the reaction Ti(CH3)Cl2* → Ti(CH3)Cl* + Cl* on Al-terminated Al3Ti(110)
functional: RPBE//rev-vdW-DF2
remark: this method puts whole depositions too far uphill
reaction energy (each species adsorbed separately): 0.28 eV

Zn-doped rocksalt Al0.67Sc0.33N with 12.5% cation substitution and charge-compensating vacancies on 4.17% of the nitrogen sites, stress-free, one quasi-random Al26Sc16Zn6N46 cell
functional: r²SCAN+rVV10
remark: not checked against measurements
lattice constant a: 4.252 Å

non-crystalline In-Ga oxide of metal composition In:Ga = 1:1, In atom (with a share of the trapped electrons; neighbours O at 2.06, 2.20, 2.32, 2.38 and 2.46 Å; nearest metal In at 2.96 Å; 2.99 Å from the defect) at interstitial H (charge -1; as a hydroxyl; nearest metals In at 2.4 Å, In at 2.5 Å, Ga at 2.8 Å, In at 2.9 Å and In at 3.0 Å)
functional: r2SCAN
remark: such values missed their lab check, which had only other elements; a learned potential made the glass; it may ionize in a larger cell; metals trap two of the electrons, and in HSE06 such forms are almost never as stable as charge +1; includes a lasting rearrangement of the glass
quadrupole coupling C_Q of ¹¹⁵In: -344 MHz
field-gradient asymmetry η: 0.58

a-In–Ga–Zn–O with cation ratio In:Ga:Zn = 5:1:3, In atom (bonded to 6 O; to 5 O without the defect; 2.77 Å from the defect) at interstitial H (charge -1; as a hydroxyl; nearest metals Zn at 2.4 Å, Ga at 2.5 Å, In at 2.6 Å, In at 2.7 Å and In at 2.8 Å)
functional: LAK on r²SCAN geometries
remark: such values missed their lab check, which had only other elements; a learned potential made the glass; metals trap two of the electrons, and in HSE06 such forms are almost never as stable as charge +1
quadrupole coupling C_Q of ¹¹⁵In: 117 MHz

H-covered Si(001)-2×1, band of the rock of BH2 bonded to two Ge (one mode per cell) at the reacting site after the step BH3(g) + H* → BH2* + H2(g) (at a surface Ge atom next to Ge), 2.4 nm² cell
functional: rev-vdW-DF2
remark: not checked against measurements; the product may have lower forms
infrared intensity (per cell, field normal to the surface): 0.0 km/mol

(10-14)-oriented CoCl2 surface, reaction Co(CH3CN)2* + 2 Cl* → Co vacancy + CoCl2(CH3CN)2(g) at a top Co atom (originally bonded to 5 Cl), 1.49 nm² cell
functional: r²SCAN+rVV10
remark: not checked against measurements
desorption energy of the etch product: 2.37 eV

vacant O site near the boundary between SiO2 and GaN(1-100), 0.7 Å into the amorphous SiO2 from interface 2, at a site bonded to 1 Ga + 1 Si, Fermi level at the VBM of GaN, against O2 molecules
functional: r2SCAN
remark: one site in one model; not checked against measurements
formation energy (charge 0): 4.38 eV

gas-phase reaction MoCl3(NH2)2 → MoCl3(NH2) + NH2
functional: ωB97M-V//PBE0-D3(BJ)
remark: not checked against measurements
bond dissociation enthalpy at 298 K: 231.6 kJ/mol
Gibbs energy of reaction at 298 K and 1 bar: 175 kJ/mol
Gibbs energy of reaction at 500 K and 1 bar: 138 kJ/mol
Gibbs energy of reaction at 700 K and 1 bar: 102 kJ/mol

decomposition of surface-bound AlHBr2 to surface-bound AlHBr and bromine adatom on W(110)
functional: RPBE//rev-vdW-DF2
remark: the saddle is mainly another motion than the bond's breaking; the top lies below the separated reactants or products
activation barrier from the adsorbed reactant: -0.09 eV
energy of the transition state relative to the gas-phase reactant: -2.12 eV

the reaction RuO(cymene)* → RuO* + cymene* on Ru(10-15), cymene: p-cymene
functional: harmonic transition-state theory on rev-vdW-DF2
remark: this method missed its lab check on barriers; the path may not begin at the reactant's pose
log10 of the backward rate constant in s⁻¹ (300 °C, per site at unit coverages): 8.1

the gas-phase dissociative electron attachment e⁻ + MnO2F → MnOF⁻ + O
functional: CCSD(T)//ωB97X-D3(BJ)
remark: not checked against measurements; some of this molecule's thresholds have a large triples correction; a ground state's spin is unsure; spin-contaminated
thermochemical threshold energy at 0 K: 1.75 eV

tetragonal (P42/nmc) phase of ZrO2 doped with Al on 6.25% of cation sites, with 1.56% of the O sites vacant for charge compensation, clamped to the polar phase's (111) plane at +2% biaxial strain, in its own lowest orientation, one quasi-random Zr30Al2O63 cell
functional: LDA
remark: not checked against measurements; the tetragonal cell is distorted, and is tetragonal only on average
mean optical permittivity: 5.37

aqueous [SnCl3(H2O)3]⁺, distorted octahedral, singlet
functional: B3LYP-D4/C-PCM with no outer waters
bond length from Sn to Cl: 2.381 Å
bond length from Sn to water: 2.206 Å

gas-phase dissociative ionization e⁻ + GaH2Et → GaHEt⁺ + H + 2 e⁻
functional: B2GP-PLYP-D3(BJ)//ωB97X-D3(BJ)
remark: not checked against measurements
thermochemical threshold energy at 0 K: 9.61 eV

tetragonal PbTiO3 (P4mm), Cr on Pb's site, with the pure elements as reservoirs
functional: r²SCAN with HSE06 band edges
remark: not checked against measurements
formation energy with Fermi level in mid gap: -0.38 eV
most stable charge with Fermi level in mid gap: 1 e

amorphous In-Ga-Zn oxide (In:Ga:Zn = 4:2:3), Ga atom (bonded to 4 O at 1.83 to 1.91 Å), defect-free, quenched sample 5
functional: r2SCAN
remark: such values missed their lab check; a learned potential made the glass
quadrupole coupling C_Q of ⁷¹Ga: -13.4 MHz
field-gradient asymmetry η: 0.28